Computed values

With r²SCAN+rVV10, we obtain for the etch step (*Ge)3GeBr + H2O(g) → (*Ge)2GeBr(OH) + *GeH (H2O breaking the Ge-Ge back bond) on Ge(111) capped by a monolayer of H, one on each topmost Ge (1.25 nm² surface cell) a length of the Ge–O bond formed in the reaction, in the product geometry of 1.81 Å and a length of the Ge–H bond formed in the reaction, in the product geometry of 1.56 Å.
Calculations on an fcc Cu bicrystal with substitutional Si at its Σ5 (210)[001] symmetric tilt boundary (GB area per Si atom 0.14 nm², pulled perpendicular to the GB at 0 K with Poisson contraction suppressed, GBs spaced 12 Å apart in a 30-site bicrystal of minimum transverse size 3.6 Å) with GGA-PBEsol (remark: not checked against measurements) yield a change in peak tensile stress relative to the pristine grain boundary of -10.6 %.
Calculations on the reaction O-H* + BCl3 → O-BCl2* + HCl (first ligand exchange) on hydroxylated HfO2(-111) of the monoclinic phase, with 2.3 terminal and 2.3 bridging OH groups per nm² (1.31 nm² supercell) with rev-vdW-DF2//r²SCAN+rVV10 (remark: not checked against measurements) yield an E(separated products) − E(separated reactants) of -1.03 eV, a final-state energy with the by-product desorbed, referenced to the isolated reactants (best site found) of -1.96 eV, a pre-desorption reaction energy E_rxn (vs. separated reactants) of -1.59 eV and a desorption energy of the gaseous byproduct of 0.55 eV.
Calculations on a Co atom (in CoHS; bonded to S, and to 2 O of the surface) of the adsorbed product of the step O-Co(C5H5)* + H2S → O-Co(SH)* + CpH (earlier: CoCp2 binds at O-H and loses Cp as CpH) on (101)-oriented α-cristobalite SiO2 with a single-silanol surface concentration of 4.9 × 10¹⁴ cm⁻² (surface coverage 0.61 nm⁻²) with r²SCAN on r²SCAN+rVV10 geometries (remark: the product may have lower forms) yield a Bader atomic charge q(Co) in the electronic ground state of 1.12 e and a local spin magnetic moment on Co in the ground state of 2.57 μB.
Calculations on a Hf–Si defect pair (Hf_Al–Si_Al) in theta-Al2O3 (charge +1, spin 1/2, on the Al site with 4 O at a mean 1.77 Å and the Al site with 6 O at a mean 1.93 Å, about Cs symmetry, nucleus: Al with 6 O at 1.84 to 2.01 Å, 4.38 Å from the atom with the most spin) with r²SCAN on HSE06 geometries (remark: this charge is never the stable one; the isotropic part lacks core polarization) yield a ²⁷Al isotropic hyperfine coupling constant of 35.7 MHz and a ²⁷Al dipolar hyperfine coupling b (A∥ = a_iso + 2b) of 1.52 MHz.
Calculations on an In atom (bonded to 6 O; 3.67 Å from the defect) at interstitial H (charge -1; as a hydroxyl; nearest metals In at 2.6 Å, In at 2.6 Å, In at 2.8 Å, In at 2.9 Å and Zn at 2.9 Å) in amorphous mixed oxide of indium, gallium and zinc in the atomic proportions 10:1:1 with r²SCAN (remark: not checked against measurements; a learned potential made the glass; metals trap two of the electrons, and in HSE06 such forms are almost never as stable as charge +1; includes a lasting rearrangement of the glass; without the cell's charged background, about 0.2 eV higher per unit of positive charge; with the core hole its sign may differ) yield an In 1s binding energy shift without final-state effects, relative to the In average in the defect-free film of -0.27 eV and a ΔEB(In 1s, initial state) with respect to the same site in the defect-free cell of -0.20 eV.
With r²SCAN, we obtain for a Zn atom (bonded to 4 O; 2.90 Å from the defect) at interstitial H (charge -1; as H on metal; nearest metals Ga at 1.6 Å, Zn at 2.6 Å, Ga at 2.8 Å, Zn at 2.9 Å and In at 3.0 Å) in amorphous mixed oxide of indium, gallium and zinc in the atomic proportions 1:2:1 (remark: not checked against measurements; a learned potential made the glass; usually not the lowest form at this charge; includes a lasting rearrangement of the glass; without the cell's charged background, about 0.2 eV higher per unit of positive charge; with the core hole its sign may differ) a Zn 1s binding energy shift without final-state effects, relative to the Zn average in the defect-free film of -0.19 eV and a ΔEB(Zn 1s, initial state) with respect to the same site in the defect-free cell of 0.07 eV.
With PBEsol on HSE06 geometries, we obtain for a C–Ge defect pair (C_N–Ge_Al) in AlN (Q = +1, S = 1/2, point group ~Cs) a total aluminum spin population of 0.11 electrons, a total carbon spin population of 0.51 electrons, a total germanium spin population of 0.00 electrons and a total nitrogen spin population of 0.38 electrons.
With rev-vdW-DF2, we obtain for SiCl4 adsorbed on the Si-terminated (111) face of CoSi2 after preadsorption of 1.8 PF3 species per nm² (surface cell area 1.12 nm²) a q_ads (Bader) of -0.03 e, a work function change upon adsorption, ΔΦ of -0.12 eV and a maximum harmonic vibrational wavenumber of the adsorbate of 595 1/cm.
With HSE06 on r²SCAN+rVV10 geometries, we obtain for (Zn, Ge)-codoped w-GaN with Zn on 8.33% and Ge on 8.33% of cation sites (stress-free, one Ga40Zn4Ge4N48 SQS, most favourable unconstrained ferroelectric reversal path identified in a cell of 48 f.u.) (remark: not checked against measurements) a polarization switching barrier of 104.2 meV per formula unit.
With HSE06 ΔSCF on r²SCAN+rVV10 geometries, we obtain for an F atom (bonded to Si of the surface) of reacted BF3 (split into BF2 (on Ge) and F (on Si)) on clean, dimerized Si0.5Ge0.5(100) with p(2x2) dimer buckling (surface coverage 0.82 nm⁻²) (remark: its lab check passed, but had no case like this; one random arrangement of the alloy; other products may be lower) a F 1s BE (vs. E_vac of the adsorbate-free surface, one-point calibration to experiment) of 690.21 eV.
Calculations on Ge_i in amorphous TiB2 (geometry-optimized from the largest cavities, site average) with PBEsol on r²SCAN geometries (remark: the same calculation in r2SCAN missed its lab check; a learned potential made the glass; other atoms move most in some hops; the glass settled further at some sites; some hops end in hardly any well; some hops don't start from their lowest state; single hops understate the barrier to diffusion) yield a smallest single-jump activation barrier of 1.91 eV.
With RPBE, we obtain for substitutional Co on W sites at the (114)[1-10] symmetric tilt grain boundary of C11b-WSi2 (area per solute atom of 0.82 nm²) (remark: not checked against measurements) a Rice-Wang change in work of separation per solute atom, solute at its most stable site on either fracture surface (negative if embrittling) of -0.29 eV.
With RPBE//rev-vdW-DF2, we obtain for SiHCl3 adsorbed on Si-terminated MnP-type RhSi(011) (axes b < a < c) precovered with 10.1 F per nm² (surface cell area 1.58 nm²) (remark: the same calculation in rev-vdW-DF2 missed its lab check on clean surfaces; the surface itself rearranges; the layer rearranges into a lower form than its reference; may include a further rebuilding of the surface) a ΔE_ads (negative for stable adsorption) of 0.65 eV.
With HSE06-D3(BJ)//r²SCAN+rVV10, we obtain for the etch step (*Si)2SiCl2 + Br(g) → (*Si)SiBrCl2 + *Si• (Br• breaking the Si-Si back bond; once the site has reacted with 1 Cl2) on Si(100)-(2×1):Cl with one Cl on each dimer atom (1.18 nm² surface cell) (remark: not checked against measurements; includes the strain of a crowded layer; without the halogen atom's spin-orbit coupling) a pre-reaction adsorption energy, negative for a bound state of -0.26 eV.
With HSE06 on r²SCAN geometries, we obtain for tantalum-doped anatase TiO2 (I41/amd), 6.25% Ti-site substitution, 1.8×10²¹ cm⁻³ (neutral dopants in a periodic supercell, undoped r2SCAN lattice parameters, without SOC) (remark: this method missed its lab check) an EF − E_VBM of 4.147 eV, an optical effective mass of the conduction electrons of 0.939 m_e and an unscreened free-carrier plasma energy of 1.64 eV.